Simulation summary

| crystal | space group | system | theory | remark | result |
|---|---|---|---|---|---|
| triclinic Ga9 In2 N12 Y1 | P1, #1 | - | r²SCAN | - | heat of formation -0.58 eV/atom |
| monoclinic Pt1 S1 Se3 Sn1 | C2/m, #12 | - | rev-vdW-DF2 | - | avg. interlayer spacing 5.571 angstrom |
| (101̄0)-oriented hexagonal N1 W1 surface | P6₃mc, #186 | 10.0-Å-thick slab | PET-OMAD-S (machine-learned potential) | - | surface energy per unit area 1.26 J m-2 |
| anti-CdI2-type Ti₂O | - | - | PBEsol+U | - | density of states within about 0.2 eV of the Fermi energy 0.369 states/eV per atom |
| trigonal C2 K2 Pt1 | P3̄m1, #164 | gold at the platinum position, biaxial ε_∥ = +2% on (0001), 25% Au | SCAN | doubtful | calculated maximum gap around the Fermi energy 0.716 eV |
| monoclinic Al1 N5 Sc2 Y2 | Cm, #8 | - | GGA-PBE | - | lattice constant a 10.76 angstrom; lattice constant b 3.237 angstrom; c-axis length 8.046 angstrom; lattice angle β of the conventional cell 117.4 ° |
| tetragonal N1 Nb1 Ta1 | P4/nmm, #129 | oxygen at the nitrogen position, sublattice concentration 1/8 | GGA-PBEsol | - | density of states within about 0.4 eV of the Fermi energy 0.568 states/eV per atom |
| (112̄0)-oriented trigonal Hg1 Se2 Zn1 surface | P3m1, #156 | 8.3-Å-thick slab | HSE03 | - | E_vac − E_CBM 4.14 eV |
| (110)-oriented zincblende SiC surface | - | slab thickness 15.4 Å, H-passivated | GGA-PBEsol | - | nucleus-to-nucleus film thickness excluding hydrogen atoms 13.87 angstrom; minimum interatomic distance excluding H atoms 1.871 angstrom |
| MgCd2ZnO4 | Pm | - | r²SCAN | - | lattice constant a 5.224 angstrom; lattice constant b 3.418 angstrom; c-axis length 6.181 angstrom |
| orthorhombic Bi5 Ga6 Sb1 | Pmm2, #25 | neutral gallium vacancy (site 2 of 4), 24-atom host supercell, chemical potentials taken from the elemental phases | DFT-LDA | doubtful: it includes the strain energy of another functional's geometry | formation enthalpy 1.44 eV |
| NiAs-type SnCu | P63/mmc | (10-10) surface, 3.6 Å film | GGA-PBEsol | - | surface energy per unit area 0.81 J m-2 |